DFT results

| Formula | Case | Functional | Remark | Result |
|---|---|---|---|---|
| adlayer of vtms on Al/Cu-terminated θ-CuAl2(101) | 1.41 nm² cell, vtms: vinyltrimethylsilane, SiC5H12 | optB88-vdW//rev-vdW-DF2 | not checked against measurements; the surface itself rearranges; a forced packing, past saturation | mean adsorption energy per adsorbate (negative if bound) (4.3 per nm²) -0.12 eV |
| NH₃* on Rh(100) | in-plane cell area 1.16 nm² | r2SCAN+rVV10//rev-vdW-DF2 | at best metastable in rev-vdW-DF2; a forced packing, past saturation | mean adsorption energy per adsorbate (negative if bound) (8.6 per nm²) -0.57 eV |
| an adlayer of CO on Ir(100) | 1.19 nm² cell | optB88-vdW//rev-vdW-DF2 | - | mean adsorption energy per adsorbate (negative if bound) (13.4 per nm²) -1.88 eV |
| an adlayer of NO on Al/Cu-terminated η2-CuAl(001) (axes b < c < a) | 1.23 nm² cell | rev-vdW-DF2 | not checked against measurements | mean adsorption energy per adsorbate (negative if bound) (0.8 per nm²) -2.65 eV |